First-principles data

We ran r2SCAN meta-GGA on AgPa₃N₄Se₂ in R3m, #160 and found that its calculated energy gap is 1.42 eV.